## vacuum-separated HfO2 (201) slab containing 7 cation planes and constructed from the antipolar orthorhombic structure (space group Pbca), indices based on a 10.0 × 5.2 × 5.0 Å unit cell, bare surfaces
PBEsol on r²SCAN+rVV10 geometries results
remark: not checked against measurements
specific surface energy (mean of both faces): 1.60 J/m2
energy difference E − Em (m: bulk monoclinic P21/c phase): 568.7 meV per cation
E(parent bulk) − E(monoclinic P21/c bulk): 42.3 meV per cation
magnitude of the vacuum-level step across the film: 0.01 eV

## freestanding ZrO2 membrane with (001) faces and 2 cation layers, derived from the monoclinic P21/c polymorph, per face and per 27 Å² cell: 2 O exchanged, each for 2 F
PBEsol on r²SCAN+rVV10 geometries results
remark: not checked against measurements
specific surface energy (mean of both faces, relative to the crystal and free HF and H2O at 0 K): -0.93 J/m2
E − E_ref (ref.: bulk monoclinic P21/c with isolated HF and H2O at 0 K): -780.1 meV per cation
reaction energy relative to the bare film per O replaced by 2 F, consuming HF and releasing H2O (negative if favorable): -2.227 eV
magnitude of the vacuum-level step across the film: 0.00 eV

## freestanding Hf0.5Zr0.5O2 membrane with (-111) faces and 5 cation layers, derived from the monoclinic P21/c polymorph, interleaved Hf and Zr planes, top and bottom surfaces each with 3 NH3 adsorbed per 44 Å² cell
PBEsol on r²SCAN+rVV10 geometries results
remark: not checked against measurements
specific surface energy (mean of both faces, relative to the crystal and free NH3 at 0 K): 0.17 J/m2
energy above the monoclinic bulk (space group P21/c), with NH3 referenced to the free molecule at 0 K: 46.4 meV per cation
E_ads per NH3 on the clean slab (negative if exothermic): -0.876 eV